DFT results

1. Fe4CoAl2(0001) slab in R-3m, #166, 17.3 Å film: HSE06 magnetization M 1.74 Bohr magnetons per atom
2. CrPd5Au6 in Immm, #71: PBEsol (remark: not the ground state) magnetization M 0.33 Bohr magnetons per atom
3. CoIn2(101) slab in I4/mcm, #140, 6.3 Å film: r2SCAN (remark: doubtful: the cells may differ in a second way, such as a distortion that only some of them made, so their differences needn't come from the stated change) magnetization M 0.37 Bohr magnetons per atom
4. NaNpCO5 in Pmn21, (100) surface, 9.7 Å film: HSE06 magnetization M 0.25 Bohr magnetons per atom
5. FePt4Ni4 in I4/mmm: PBEsol magnetization M 0.77 Bohr magnetons per atom
6. Pt5Ni4(110) slab in I4/mmm, #139, 22.7 Å film: r2SCAN magnetization M 0.63 Bohr magnetons per atom
7. CoNi5Cu4(110) slab in P4/mmm, #123, 5.2 Å film: r2SCAN (remark: doubtful) magnetization M 0.48 Bohr magnetons per atom
8. Co5Pd(110) slab in P4/mmm, #123, 3.6 Å film: WC magnetization M 1.61 Bohr magnetons per atom
9. Co3Si(001) slab in Cmcm, #63, 10.9 Å film: BLYP magnetization M 0.81 Bohr magnetons per atom
10. Fe2AlB2(100) slab in P4/mbm, #127, 8.3 Å film: HISS magnetization M 0.84 Bohr magnetons per atom
11. YFe2BSi(100) slab in I4mm, #107, 3.7 Å film: PBEsol magnetization M 0.69 Bohr magnetons per atom
12. CeBr3(0001) slab in P63/m, #176, 12.9 Å film: HSE06 magnetization M 0.25 Bohr magnetons per atom